Calculations on zirconium titanium nitride (ZrTiN) in Pmmn with DFT (r2SCAN) yield a compression modulus of 162 GPa. With r2SCAN+rVV10, we obtain for C9H8N4O2S in P-1 a H–N nearest-neighbor distance of 1.01 Å, a C–H nearest-neighbor distance of 1.08 Å, an O–N nearest-neighbor distance of 1.23 Å, a C–N nearest-neighbor distance of 1.30 Å, a shortest C–C distance of 1.39 Å and a C–S nearest-neighbor distance of 1.74 Å. With DFT (r2SCAN), we obtain for TiV2Ga intermetallic in Ama2 a Ti-site Vzz of 2.81 ×10²¹ V/m², an EFG asymmetry (Ti) of 0.33, a size of the Ti NMR quadrupolar coupling CQ of 16.8 MHz, a highest-frequency Ti NQR line of 3.56 MHz, a Ga-site Vzz of 0.72 ×10²¹ V/m² and an EFG asymmetry (Ga) of 0.25. With DFT (r2SCAN), we obtain for Ta3V4Sn in P4/mmm a compression modulus of 170 GPa. Calculations on Cu(HSeO3)2·2H2O in P21/c with r2SCAN+rVV10 yield a Pugh's ductility index (B/G) of 1.78, a longitudinal sound velocity of 4.03 km/s, a shear wave velocity of 2.28 km/s, an average sound velocity of 2.54 km/s, a Debye temperature (ΘD) of 350 K and a minimum lattice thermal conductivity of 1.0 W/m-K. Calculations on Sn(OH)Br in C2/m with r2SCAN+rVV10 yield an electron effective mass along a of 0.26 m_e, a me* along b of 0.39 m_e and an effective electron mass along c* of 0.85 m_e. With DFT (r2SCAN), we obtain for RhCu5Al6 in Cmmm an elastic tensor component C11 of 255 GPa, an elastic tensor component C12 of 49.5 GPa, an elastic tensor component C13 of 140 GPa, an elastic tensor component C22 of 274 GPa, an elastic tensor component C23 of 126 GPa and an elastic tensor component C33 of 184 GPa. With DFT (r2SCAN), we obtain for La2FeGa6 intermetallic in Fm-3m (remark: metallic, and in good metals electrons carry most of the heat) a Pugh's ductility index (B/G) of 1.83, a longitudinal sound velocity of 4.36 km/s, a shear wave velocity of 2.45 km/s, an average sound velocity of 2.73 km/s, a Debye temperature (ΘD) of 299 K and a minimum lattice thermal conductivity of 0.70 W/m-K. Calculations on titanium iridium silicide (Ti8IrSi2) in C2/m with DFT (r2SCAN) yield an avg. Im ε_inter for λ from 800 to 2500 nm of 45. Calculations on iron rhodium silicide (Fe3Rh4Si) in I4/mmm with DFT (r2SCAN) yield an imaginary dielectric function ε2 (interband only) at 0.5 eV of 48, an imaginary dielectric function ε2 (interband only) at 0.75 eV of 30, an imaginary dielectric function ε2 (interband only) at 1 eV of 25, an imaginary dielectric function ε2 (interband only) at 1.25 eV of 25, an imaginary dielectric function ε2 (interband only) at 1.5 eV of 23 and an imaginary dielectric function ε2 (interband only) at 2 eV of 25. Calculations on Ni2SiP in P21/c with DFT (r2SCAN) yield a Si-site Vzz of 2.38 ×10²¹ V/m², an EFG asymmetry (Si) of 0.83, a P-site Vzz of -3.72 ×10²¹ V/m² and an EFG asymmetry (P) of 0.73. Calculations on copper palladium telluride (CuPd5Te8) in F-43m with r2SCAN+rVV10 yield an elastic tensor component C11 of 101 GPa, an elastic tensor component C12 of 70.2 GPa and an elastic tensor component C44 of 17.8 GPa.